Calculations on CaScMg₆B₄ in P3m1 (wavelength: 700, thickness: 10) with r²SCAN, for the best-conducting or the mean polarisation yield a lowest plasmon resonance energy (max-conductivity or avg. polarization) of 6.53 eV.